Computed values

With HSE06, we obtain for Tc on Ga's site in β-Ga2O3 [C2/m] (charge +2, spin 1, on the Ga site with 6 O at a mean 2.00 Å, about C1 symmetry, nucleus: Ga with 4 O at 1.81 to 1.91 Å, 3.41 Å from the atom with the most spin) (remark: the isotropic part lacks core polarization) a smallest-magnitude principal value of the ⁶⁹Ga hyperfine tensor of 10.9 MHz, a ⁶⁹Ga A-tensor eigenvalue of intermediate magnitude of 11.0 MHz and a principal value of A(⁶⁹Ga) with the greatest magnitude of 16.0 MHz.